Simulation summary

We ran optPBE-vdW on Be2Hg2SeS3 (Pm) and found that its polycrystalline transverse sound velocity is 2.146 km/s and its θ_D from elastic constants is 259.5 K.
When rhombohedral NbAl3 (R-3m) is calculated with DFT-r2SCAN, the polycrystalline transverse sound velocity is 4.184 km/s and the θ_D from elastic constants is 553.1 K.
When orthorhombic MgHg2Te3 (Imm2) is calculated with PBEsol+D3(BJ), the polycrystalline transverse sound velocity is 1.273 km/s and the θ_D from elastic constants is 133.2 K.
We ran DFT-PBEsol on tetragonal Gd3HfO (P-4m2) and found that its polycrystalline transverse sound velocity is 2.078 km/s and its θ_D from elastic constants is 246.2 K.